{"formula": "BP", "sg": "F-43m", "case": "Se_P at the (111) CTB, rotation twin, charge state +1, relative to the same bulk site on the lower-energy side of the polar boundary", "xc": "r2SCAN (VASP)", "remark": "not checked against measurements; uncertain by about 0.005 eV from the potential step across the fault", "relative energy of the site with local hexagonal stacking 1.0 Å from the fault midplane on the cation-face side [eV]": 0.003, "site energy at 1.6 Å from the fault center toward the anion face (cubic stacking) [eV]": 0.018, "segregation energy in a cubic-stacked layer 3.6 Å from the fault centre towards the cation face [eV]": 0.057, "site energy at 4.3 Å from the fault center toward the anion face (cubic stacking) [eV]": -0.003, "site energy at 6.9 Å from the fault center toward the anion face (cubic stacking) [eV]": -0.001}